Calculated properties

| Compound | System | Theory | Remark | Result |
|---|---|---|---|---|
| bare W(110) | tricarbonyl(cycloheptatriene)molybdenum adsorbed on a full inhibitor layer of aniline (bound by aniline → C6H6N* + ½ H2; 2.7 per nm²), 1.48 nm² cell | transition-state theory on r²SCAN+rVV10 | not checked against measurements; with estimated vibrations | k_B T² d ln k_des/dT for molecular desorption at 250 °C 0.65 eV; log10 of the pre-exponential for desorption of the adsorbed molecule without reaction, in s⁻¹, at 250 °C 17.9; log10 of the molecular desorption rate constant in s⁻¹ at 150 °C 10.1; log10 of the molecular desorption rate constant in s⁻¹ at 250 °C 11.6; log10 of the molecular desorption rate constant in s⁻¹ at 350 °C 12.6 |
| HfO2 (amorphous, 6.7 surface F per nm²) | MoCl5 adsorbed on a full inhibitor layer of butanethiol (bound by BuSH + F* → C4H9S* + HF; 4.2 per nm²), A = 1.19 nm², P = 10 Pa | transition-state theory on HSE06-D3(BJ)//r²SCAN+rVV10 | not checked against measurements; one patch of a glass that a learned potential made; the slab has a lower form; with estimated vibrations | log10(equilibrium coverage) of the molecularly adsorbed species at 400 °C, as a fraction of sites and with reactions neglected -7.6 |
| bare Ru(0001) | reaction Ru(tmm)(CO)3 → Ru(tmm)(CO)2* + CO* (Ru(tmm)(CO)3 = tricarbonyl(trimethylenemethane)ruthenium) at a full inhibitor layer of (3-aminopropyl)triethoxysilane (bound by APTES → SiC9H22NO3* + ½ H2; 1.3 per nm²), 1.57 nm² cell, gas at 10 Pa | transition-state theory on r²SCAN+rVV10 | not checked against measurements; from a constrained structure, not a true saddle; the inhibitors move aside, over an unknown barrier; the rate leaves out the wait in a deeper state, so may be far too fast; the top may be a constrained point on the way into the layer; with estimated vibrations | log10 A (s⁻¹), reaction from the adsorbed state, 250 °C 12.1; log10 of the first-order rate constant for reaction of the adsorbed species, in s⁻¹, at 250 °C 8.8 |
| bare TiN(100) | dicarbonyl(cyclopentadienyl)(ethyl)ruthenium adsorbed on a full inhibitor layer of aniline (bound by aniline → C6H6N* + ½ H2; 4.5 per nm²), less one molecule per cell,, 1.78 nm² cell | r²SCAN+rVV10 | - | closest O···H contact, O of the molecule to H of an inhibitor 2.14 Å; minimum interatomic distance between O of the adsorbed molecule and Ti of the substrate surface 2.25 Å; height of the precursor's Ru relative to the undisturbed layer's topmost non-H atom -1.2 Å; q_Bader of the adsorbed molecule -0.09 e |
| a-SiO2 with a surface OH coverage of 4.1 per nm² | reaction C10H23Si* + H2 → C10H24Si + H* at a full inhibitor layer of (dimethylamino)dimethyl(octyl)silane (bound by SiMe2(nOct)(NMe2) + H* → SiC10H23* + C2H7N; 2.8 per nm²), A = 1.45 nm², P = 10 Pa | transition-state theory on optB88-vdW//r²SCAN+rVV10 | r2SCAN+rVV10 missed its lab check on layers' densities and losses; crowded by its periodic images; one patch of a glass that a learned potential made; the reference surface relaxed to a lower form; the slab has a lower form | Arrhenius activation energy referenced to the adsorbed state at 250 °C 2.42 eV; log10 of the first-order rate constant for reaction of the adsorbed species, in s⁻¹, at 250 °C -12.4; log10 of the rate constant of the reverse reaction in s⁻¹ at 250 °C -1.6; log10 of the reaction probability per impingement at T = 250 °C -26.2 |
| clean Cu(111) | reaction HfCp2Me2 → HfC11H13* + CH3* (HfCp2Me2 = bis(cyclopentadienyl)dimethylhafnium) at a full inhibitor layer of acetic acid (bound by AcOH → C2H3O2* + ½ H2; 6.7 per nm²), less one molecule per cell,, lateral cell area: 1.48 nm² | optB88-vdW//r²SCAN+rVV10 | not checked against measurements; the inhibitors move aside, over an unknown barrier | reaction energy to the adsorbed products, relative to the separated reactants -0.78 eV |
| Mo(110) with a (2×1) overlayer of 0.5 ML O in threefold hollow sites | reaction Ru(tmm)(CO)3 → Ru(tmm)(CO)2* + CO* (Ru(tmm)(CO)3 = tricarbonyl(trimethylenemethane)ruthenium) at a full inhibitor layer of butanethiol (bound by BuSH → C4H9S* + ½ H2; 5.0 per nm²), lateral cell area: 1.82 nm² | rev-vdW-DF2//r²SCAN+rVV10 | not checked against measurements; a higher saddle may lie on the way | E_TS − E(separated reactants) 2.88 eV; transition-state energy relative to the adsorbed state 3.36 eV; increase in TS energy caused by the inhibitor, relative to the uninhibited surface, each at its best site 3.11 eV |
| a-Al2O3 with a surface OH coverage of 7.2 per nm² | reaction O-[C6H12BO2]* + MoO2Cl2 → O-MoOCl2(O[C6H12BO2])* at a full inhibitor layer of pinacolborane (bound by HBpin + H* → BC6H12O2* + H2; 2.7 per nm²), less one molecule per cell,, lateral cell area: 1.11 nm² | r²SCAN+rVV10 | one patch of a glass that a learned potential made; the slab has a lower form | atoms-in-molecules (AIM) charge of the reacting B atom at the transition state 2.40 e; atoms-in-molecules (AIM) charge of the reacting Mo atom at the transition state 2.61 e |
| amorphous Si3N4 surface with 4.3 NH2 nm⁻² and 4.3 NH nm⁻² | reaction N-H* + MoO2Cl2 → N-MoO2Cl* + HCl at a full inhibitor layer of octylphosphonic acid (bound by OctPO3H2 + NH2* → PC8H18O3* + NH3; 4.3 per nm²), lateral cell area: 1.16 nm² | r²SCAN+rVV10 | not checked against measurements; from a constrained structure, not a true saddle; its edge-sharing tetrahedra may be unusually reactive; one patch of a glass that a learned potential made; other bonds change too; the slab has a lower form; the true top may be higher | E_TS − E(separated reactants) 1.19 eV; transition-state energy relative to the adsorbed state 1.57 eV |
| amorphous MoO3 with 4.1 OH/nm² (model of the native oxide on Mo) | reaction O-H* + Ru(tmm)(CO)3 → O-Ru(CO)3(tmm·H)* (Ru(tmm)(CO)3 = tricarbonyl(trimethylenemethane)ruthenium) at a full inhibitor layer of pyridine (bound by pyridine → C5H4N* + H*; 2.0 per nm²), less one molecule per cell,, A = 1.46 nm², P = 10 Pa | transition-state theory on optB88-vdW//r²SCAN+rVV10 | not checked against measurements; a structure isn't fully relaxed; from a constrained structure, not a true saddle; one patch of a glass that a learned potential made; the product can fall back, so it assumes a further step that takes 1 s; with estimated vibrations | log10 of the site-normalized net reaction rate in s⁻¹ at 150 °C, with competing channels neglected -1.5; log10 of the site-normalized net reaction rate in s⁻¹ at 250 °C, with competing channels neglected -3.8; log10 of the site-normalized net reaction rate in s⁻¹ at 350 °C, with competing channels neglected -5.3 |